DFT results

Calculations on a MgPdF6 (01-12)/rhombohedral LaAlO3 (10-11) stack, fit 2 with r2SCAN+rVV10 yield a work of separation W_sep of 1.32 J/m2, a minimum interfacial distance of 1.86 Å and a potential step due to the interface dipole of 2.51 eV.
Calculations on a BaF2 (111)/MoO3 (100) stack with r2SCAN+rVV10 yield a work of separation W_sep of 0.246 J/m2, a minimum interfacial distance of 2.88 Å and a potential step due to the interface dipole of -0.0823 eV.